Calculated properties

formula & system & functional & d_NN(Mo–B) [Å] & Mo–B stretching force constant for the nearest B atom [eV/Å²] & d(Mo–B) for the 2nd–3rd nearest B atoms [Å] & bond-stretching force constant between molybdenum and each of its 2nd to 3rd closest boron atoms [eV/Å²] & distance between Mo and its 4th closest B neighbour [Å] & Mo–B stretching force constant for the 4th nearest B atom [eV/Å²] \\
\hline
zinc-blende BN & interstitial molybdenum atom, neutral & r2SCAN & 1.89 & 26.8 & 1.92 & 21.9 & 1.96 & 17.4 \\